DFT results

splitting of surface-bound SiH2I2 into adsorbed SiHI2 and one hydrogen adatom on the silicon-terminated (110) face of Mo3Si precovered with 17.0 oxygen atoms per square nanometer, periodic surface cell of 1.35 square nanometres / harmonic transition-state theory on optB88-vdW//rev-vdW-DF2 (remark: the same calculation in rev-vdW-DF2 missed its lab check on clean surfaces' barriers; the surface itself rearranges; the layer rearranges into a lower form than its reference; it may split as it lands; the layer has a lower arrangement that the search missed; the barrier may be too high, as the path starts above the reactants' lowest state; the saddle has no imaginary mode on a rigid slab; counts from the reactant's rearranged layer; the top may be too high, as its layer is in a higher form than the reactant's; the search may have missed a lower arrangement of the layer; may include a further rebuilding of the surface; the saddle is mainly another motion than the bond's breaking) / log10 of the forward rate constant in s⁻¹ (200 °C) -1.3 / log10 of the forward rate constant in s⁻¹ (300 °C) 1.1 / log10 of the forward rate constant in s⁻¹ (400 °C) 2.7
reaction Ni(dmap)2* → Ni(dmap)* + dmap* on Al/Ni-terminated NiAl(110) precovered with 1.8 dmap per nm², 1.64 nm² cell, dmap: 1-dimethylamino-2-propoxide / harmonic transition-state theory on optB88-vdW//rev-vdW-DF2 (remark: the same calculation in rev-vdW-DF2 missed its lab check on clean surfaces' barriers; the layer rearranges into a higher form than its reference, and a lower one may exist; the search may have missed a lower arrangement of the layer; DFT didn't follow the whole path; may be too fast, as any rise to the separated fragments isn't counted) / log10 of the forward rate constant in s⁻¹ (200 °C) 3.8 / log10 of the forward rate constant in s⁻¹ (300 °C) 5.3 / log10 of the forward rate constant in s⁻¹ (400 °C) 6.4
the reaction Co(CO)2* → Co(CO)* + CO* on Al/Co-terminated CoAl(110) precovered with 6.6 CO per nm², 0.91 nm² cell / harmonic transition-state theory on optB88-vdW//rev-vdW-DF2 (remark: the same calculation in rev-vdW-DF2 missed its lab check on clean surfaces' barriers; the program warned about an electronic state; the layer rearranges into a higher form than its reference, and a lower one may exist) / log10 of the forward rate constant in s⁻¹ (200 °C) 4.9 / log10 of the forward rate constant in s⁻¹ (300 °C) 6.4 / log10 of the forward rate constant in s⁻¹ (400 °C) 7.4
reaction Rh(CH2CHCHCH2)(Cp)* + O* → Rh(CH2CHCHCH2)* + cyclo[CH(O)CHCHCHCH]* on Rh(111) / harmonic transition-state theory on optB88-vdW//rev-vdW-DF2 (remark: the same calculation in rev-vdW-DF2 missed its lab check on barriers; an adsorbate's ring lies on the surface, and has nearly left its metal; a lower path, on which other bonds change too, may exist; only an estimate, as no saddle converged) / log10 of the forward rate constant in s⁻¹ (200 °C, per site at unit coverages) -3.4 / log10 of the forward rate constant in s⁻¹ (300 °C, per site at unit coverages) -0.6 / log10 of the forward rate constant in s⁻¹ (400 °C, per site at unit coverages) 1.3
the reaction HCOOH* → CHOH* + O* on Ru(0001) precovered with 1.3 (Cp) per nm², 1.59 nm² cell / harmonic transition-state theory on rev-vdW-DF2 (remark: this method missed its lab check on clean surfaces' barriers) / log10 of the forward rate constant in s⁻¹ (200 °C) 4.0 / log10 of the forward rate constant in s⁻¹ (300 °C) 5.4 / log10 of the forward rate constant in s⁻¹ (400 °C) 6.5
reaction Mo(CH2CHCH2)Cp(CO)2* → MoCp(CO)2* + CH2CHCH2* on Mo(110) precovered with 9.1 CO per nm², periodic surface cell of 1.75 square nanometres / harmonic transition-state theory on RPBE//rev-vdW-DF2 (remark: the barrier may be far too high, as the path may not begin at the reactant's lowest pose; may be too fast, as any rise to the separated fragments isn't counted; the reactant is unbound in this method, so this means little) / log10 of the forward rate constant in s⁻¹ (200 °C) 2.6 / log10 of the forward rate constant in s⁻¹ (300 °C) 4.5 / log10 of the forward rate constant in s⁻¹ (400 °C) 5.9
scission of surface-bound Hf(NH2)Br4 into surface-bound HfBr4 and NH2 on the Hf/N termination of HfN(100) / harmonic transition-state theory on optB88-vdW//rev-vdW-DF2 (remark: the same calculation in rev-vdW-DF2 missed its lab check on barriers) / log10 of the forward rate constant in s⁻¹ (200 °C) 1.6 / log10 of the forward rate constant in s⁻¹ (300 °C) 3.5 / log10 of the forward rate constant in s⁻¹ (400 °C) 4.9 / log10 of the backward rate constant in s⁻¹ (300 °C, per site at unit coverages) 4.7
reaction AlH3(N(CH3)3)* → AlH2(N(CH3)3)* + H* on Al-terminated Al3Ta(110) precovered with 7.2 CH3 per nm², periodic surface cell of 1.4 square nanometres / harmonic transition-state theory on rev-vdW-DF2 (remark: this method missed its lab check on clean surfaces' barriers; an adsorbed state may be short-lived; the layer has a lower arrangement that the search missed; only an estimate, as no saddle converged; may be too fast, as any rise to the separated fragments isn't counted) / log10 of the forward rate constant in s⁻¹ (200 °C) 11.9 / log10 of the forward rate constant in s⁻¹ (300 °C) 12.1 / log10 of the forward rate constant in s⁻¹ (400 °C) 12.2
reaction Ir(EtCp)(chd)* + O* → Ir(chd)* + cyclo[C(CH2CH3)(O)CHCHCHCH]* on Ir(111) precovered with 5.0 O per nm², 1.61 nm² cell, chd: 1,3-cyclohexadiene / harmonic transition-state theory on r²SCAN+rVV10//rev-vdW-DF2 (remark: the same calculation in rev-vdW-DF2 missed its lab check on clean surfaces' barriers; an adsorbed state may be short-lived; the path may rise further; only an estimate, as no saddle converged; may be too fast, as any rise to the separated fragments isn't counted) / log10 of the forward rate constant in s⁻¹ (200 °C, per site at unit coverages) 1.2 / log10 of the forward rate constant in s⁻¹ (300 °C, per site at unit coverages) 3.0 / log10 of the forward rate constant in s⁻¹ (400 °C, per site at unit coverages) 4.3
reaction MoH2Cp2* + H* → MoH2(Cp)* + CpH* on Si-terminated tetragonal MoSi2(112) precovered with 7.3 H per nm², periodic surface cell of 1.65 square nanometres / harmonic transition-state theory on RPBE//rev-vdW-DF2 (remark: the surface itself rearranges; the path may rise further; only an estimate, as no saddle converged; may be too fast, as any rise to the separated fragments isn't counted) / log10 of the forward rate constant in s⁻¹ (200 °C, per site at unit coverages) -6.7 / log10 of the forward rate constant in s⁻¹ (300 °C, per site at unit coverages) -3.4 / log10 of the forward rate constant in s⁻¹ (400 °C, per site at unit coverages) -1.0
decomposition of CH2NH2* to CH2* + NH2* on D0₂₃-structured (I4/mmm) ZrAl3(110) with Al termination / harmonic transition-state theory on RPBE//rev-vdW-DF2 / log10 of the forward rate constant in s⁻¹ (200 °C) -1.5 / log10 of the forward rate constant in s⁻¹ (300 °C) 1.3 / log10 of the forward rate constant in s⁻¹ (400 °C) 3.3 / log10 of the backward rate constant in s⁻¹ (300 °C, per site at unit coverages) -9.9
reaction Cu(cyclo[CCH2CH2CHCHCH2CH2CH])(hfac)* → Cu(hfac)* + cyclo[CCH2CH2CHCHCH2CH2CH]* on Al/Cu-terminated θ-CuAl2(101), hfac: hexafluoroacetylacetonate / harmonic transition-state theory on r²SCAN+rVV10//rev-vdW-DF2 (remark: the same calculation in rev-vdW-DF2 missed its lab check on barriers; the saddle has no imaginary mode on a rigid slab; the barrier may be too low, as DFT didn't follow the whole path) / log10 of the forward rate constant in s⁻¹ (200 °C) 10.6 / log10 of the forward rate constant in s⁻¹ (300 °C) 11.0 / log10 of the forward rate constant in s⁻¹ (400 °C) 11.3 / log10 of the backward rate constant in s⁻¹ (300 °C, per site at unit coverages) 4.0
HBr* → Br* + H* bond scission on Al-terminated Al3Ti (110) pre-covered with 8.6 Br nm⁻², periodic surface cell of 1.4 square nanometres / harmonic transition-state theory on RPBE//rev-vdW-DF2 (remark: the surface itself rearranges; the layer rearranges into a lower form than its reference; the layer has a lower arrangement that the search missed; counts from the reactant's rearranged layer; may include a further rebuilding of the surface) / log10 of the forward rate constant in s⁻¹ (200 °C) -4.3 / log10 of the forward rate constant in s⁻¹ (300 °C) -1.6 / log10 of the forward rate constant in s⁻¹ (400 °C) 0.3
surface reaction Ta(CH3)Cl2(a) → Ta(CH3)Cl(a) + Cl(a) on the N termination of ε-TaN(10-11) / harmonic transition-state theory on RPBE//rev-vdW-DF2 / log10 of the forward rate constant in s⁻¹ (200 °C) 8.8 / log10 of the forward rate constant in s⁻¹ (300 °C) 9.4 / log10 of the forward rate constant in s⁻¹ (400 °C) 9.8 / log10 of the backward rate constant in s⁻¹ (300 °C, per site at unit coverages) 4.8
elementary step CH3NH2* → CH3NH* + H* at the Al/Ru-terminated (110) surface of RuAl / harmonic transition-state theory on RPBE//rev-vdW-DF2 / log10 of the forward rate constant in s⁻¹ (200 °C) 0.6 / log10 of the forward rate constant in s⁻¹ (300 °C) 2.7 / log10 of the forward rate constant in s⁻¹ (400 °C) 4.2 / log10 of the backward rate constant in s⁻¹ (300 °C, per site at unit coverages) 1.8 / log10 of the reaction probability per collision from the gas (300 °C) -9.1
reaction O2* → 2 O* on Si-terminated HfSi(210) (axes b < c < a) / harmonic transition-state theory on r²SCAN+rVV10//rev-vdW-DF2 (remark: the same calculation in rev-vdW-DF2 missed its lab check on barriers; it probably has a faster way to split; the saddle is mainly another motion than the bond's breaking) / log10 of the forward rate constant in s⁻¹ (200 °C) 11.7 / log10 of the forward rate constant in s⁻¹ (300 °C) 11.9 / log10 of the forward rate constant in s⁻¹ (400 °C) 12.0 / log10 of the backward rate constant in s⁻¹ (300 °C, per site at unit coverages) -38.6 / log10 of the reaction probability per collision from the gas (300 °C) 0.0